Simulation summary

compound & space group & system & theory & result \\
\hline
orthorhombic CsNaPtAs$_2$ (100) & Cmcm & 13.6 Å film & HSE & computed minimum vertical band gap 1.206 eV \\
orthorhombic Mo$_2$Co$_3$Si$_4$ & Imm2 & - & GGA-PBEsol & volume 13.4 Å3/atom \\
rhombohedral TiCu$_2$Al$_4$ & R3m & Sc atom occupying a Ti lattice site, 1 in 4 & GGA-PBEsol & density of states within about 0.4 eV of the Fermi energy 0.508 states/eV per atom \\
orthorhombic Ag$_2$GeSSe$_2$ (100) & Cmc2$_1$ & 18.2 Å film & r2SCAN+D3(BJ)-ATM & surface energy 0.23 J m-2 \\
Ti2NiB2 & P4/mbm & Pd substituting for Ni, 1 in 8 & r²SCAN & cell parameter a 5.536 angstrom; c 3.415 angstrom; average nearest-neighbor distance at the 4-coordinate dopant site 2.278 angstrom; change in average atomic volume 1.164 % \\
Sr$_3$MgIn$_2$ & - & (110)-cut slab, about 9 Å thick, with Sn for the outermost In & r²SCAN & vacuum work function 3.12 eV \\
cubic FeSi & Pm$\bar{3}$m & Pb atom occupying a Si lattice site, 1 in 16 & r²SCAN & cell parameter a 2.766 angstrom; average nearest-neighbor distance at the 8-coordinate dopant site 2.499 angstrom; change in average atomic volume 4.279 % \\
rhombohedral Zn$_3$Al$_2$S$_5$Se & R3 & - & SCAN0 & computed maximum gap around the Fermi energy 4.450 eV; computed HOMO-LUMO gap 4.450 eV \\